When Zr4Cu3PdAl4 (P2/m) is calculated with optB88-vdW (remark: doubtful: a missing or small moment may come from starting with too little spin, or none), the density of electronic states g(E) within roughly 0.4 eV on either side of the Fermi level is 0.975 states/eV per atom and the largest local spin magnetic moment μ_spin is 0.000 Bohr magnetons. When Hf3TaAl2 (P-3m1) is calculated with r2SCAN+SOC, the density of electronic states g(E) within roughly 0.4 eV on either side of the Fermi level is 0.744 states/eV per atom. We ran r2SCAN on MnFeCo2Ni6 (Pm) and found that its density of electronic states g(E) within roughly 0.4 eV on either side of the Fermi level is 0.968 states/eV per atom, its spin polarisation in the vicinity of the Fermi level is -66.99 %, its highest zone-center phonon frequency of the computed cell is 348.5 1/cm, its largest local spin magnetic moment μ_spin is 3.403 Bohr magnetons and its excess enthalpy over a mechanical mixture of R3m FeCoNi3 and R3m MnCoNi3 is 2.918 meV/atom. We ran BEEF-vdW on CsCl-type YAl and found that its density of electronic states g(E) within roughly 0.4 eV on either side of the Fermi level is 0.443 states/eV per atom. We ran r2SCAN on PtNi5 (P2/m) and found that its density of electronic states g(E) within roughly 0.4 eV on either side of the Fermi level is 1.157 states/eV per atom, its spin polarisation in the vicinity of the Fermi level is -73.82 %, its highest zone-center phonon frequency of the computed cell is 285.7 1/cm and its largest local spin magnetic moment μ_spin is 0.865 Bohr magnetons. We ran PBEsol on Ag2AuSF2 (C2/c) and found that its density of electronic states g(E) within roughly 0.4 eV on either side of the Fermi level is 0.244 states/eV per atom and its highest zone-center phonon frequency of the computed cell is 347.6 1/cm. When Ca4TaNbAs6 (C2) is calculated with PBEsol, the density of electronic states g(E) within roughly 0.4 eV on either side of the Fermi level is 0.210 states/eV per atom. We ran LDA on NiCu2Ag (P2/m) and found that its density of electronic states g(E) within roughly 0.4 eV on either side of the Fermi level is 0.636 states/eV per atom and its largest local spin magnetic moment μ_spin is 0.000 Bohr magnetons. We ran rVV10 on Zn2TeCl2 (C2/m) and found that its density of electronic states g(E) within roughly 0.4 eV on either side of the Fermi level is 0.149 states/eV per atom. We ran r2SCAN on YbCo2 (I41/amd) and found that its density of electronic states g(E) within roughly 0.4 eV on either side of the Fermi level is 2.239 states/eV per atom, its spin polarisation in the vicinity of the Fermi level is -74.21 % and its largest local spin magnetic moment μ_spin is 1.716 Bohr magnetons. When Y2HfP3 (I4/mmm) is calculated with HSE06, the density of electronic states g(E) within roughly 0.4 eV on either side of the Fermi level is 0.214 states/eV per atom and the highest zone-center phonon frequency of the computed cell is 341.2 1/cm. When Sc3Ru2Tl (P4/mmm) is calculated with vdW-DF, the density of electronic states g(E) within roughly 0.4 eV on either side of the Fermi level is 0.466 states/eV per atom. When Au3SnBiSb (Cmcm) is calculated with r2SCAN-L, the density of electronic states g(E) within roughly 0.4 eV on either side of the Fermi level is 0.462 states/eV per atom. We ran WC on Ti2WC2Si (P63mc) and found that its density of electronic states g(E) within roughly 0.4 eV on either side of the Fermi level is 0.364 states/eV per atom. We ran PBEsol on Cr3Mo2WB6 (C2) and found that its density of electronic states g(E) within roughly 0.4 eV on either side of the Fermi level is 0.606 states/eV per atom, its modulus of rigidity (Hill average) is 211.1 GPa, its aggregate Young's modulus Y (VRH) is 521.0 GPa, its isotropic Poisson ratio (VRH) is 0.234, its longitudinal sound velocity v_l (polycrystalline) is 8.246 km s⁻¹ and its v_t (polycrystal) is 4.859 km s⁻¹. When Mg3PtPd2 (P4/mmm) is calculated with r2SCAN, the density of electronic states g(E) within roughly 0.4 eV on either side of the Fermi level is 0.254 states/eV per atom. When VNi2Al2Ga (I4/mmm) is calculated with PBEsol, the density of electronic states g(E) within roughly 0.4 eV on either side of the Fermi level is 0.523 states/eV per atom, the modulus of rigidity (Hill average) is 70.26 GPa, the aggregate Young's modulus Y (VRH) is 185.1 GPa, the highest zone-center phonon frequency of the computed cell is 389.7 1/cm, the excess enthalpy over a mechanical mixture of P4/mmm VNi2Al3 and P4/mmm VNi2Ga3 is -20.52 meV/atom and the isotropic Poisson ratio (VRH) is 0.317. We ran HSE06 on Ti2ZnN (C2/m) and found that its density of electronic states g(E) within roughly 0.4 eV on either side of the Fermi level is 0.397 states/eV per atom. When Ge2AsP (I41md) is calculated with HISS, the density of electronic states g(E) within roughly 0.4 eV on either side of the Fermi level is 0.205 states/eV per atom and the highest zone-center phonon frequency of the computed cell is 343.7 1/cm. When LaYBiTe (Cm) is calculated with SOGGA, the density of electronic states g(E) within roughly 0.4 eV on either side of the Fermi level is 0.462 states/eV per atom. When A15 Mo3Al (Pm-3n) is calculated with r2SCAN+SOC, the density of electronic states g(E) within roughly 0.4 eV on either side of the Fermi level is 0.419 states/eV per atom. When HfGe (Fm-3m) is calculated with MGGAC, the density of electronic states g(E) within roughly 0.4 eV on either side of the Fermi level is 0.212 states/eV per atom. When ZrNb3S8 (P-3m1) is calculated with r2SCAN+D3(BJ), the density of electronic states g(E) within roughly 0.4 eV on either side of the Fermi level is 0.499 states/eV per atom. When TiCuGa2 (C2/m) is calculated with SOGGA11, the density of electronic states g(E) within roughly 0.4 eV on either side of the Fermi level is 0.466 states/eV per atom.